| compound | symmetry | system | method | remark | defect formation energy [eV] |
|---|---|---|---|---|---|
| Ba2Pt6SnGe | C2/m | neutral Pt interstitial, 30-atom cell, from the pure elements | PBEsol | - | 0.32 |
| Ba2SnBi2 | P4/mbm | neutral V_Sn, 30-atom simulation cell, with respect to the elemental phases | HSE06 | doubtful: it includes the strain energy of another functional's geometry | 0.13 |
| CdSnSiO5 | C2/c | neutral V_Cd, 48-atom simulation cell, with respect to the elemental phases | r²SCAN+rVV10 | - | 6.35 |
| Sr3PdSn3Bi2 | P31m | neutral V_Sr, 27-atom simulation cell, with respect to the elemental phases | PBEsol | doubtful | 2.48 |
| Mo2CrIr5 | Amm2 | neutral Mo-on-Ir antisite (site 2 of 3), 32-atom cell, from the pure elements | r²SCAN+rVV10 | doubtful: it includes the strain energy of another functional's geometry | 0.83 |
| Sr4TiCoO8 | Cmmm | neutral V_O (next to 1 Co), 28-atom simulation cell, with respect to the elemental phases | PBEsol | doubtful | 2.63 |
| NaTl3Br4 | Cmmm | neutral V_Tl (site 2 of 2), 32-atom simulation cell, with respect to the elemental phases | HSE06 | doubtful: it includes the strain energy of another functional's geometry | 2.15 |
| Ga4Al4P7As | R3m | neutral V_Ga (site 3 of 4), 48-atom simulation cell, with respect to the elemental phases | PET-OMat-S (machine-learned potential) | - | 4.30 |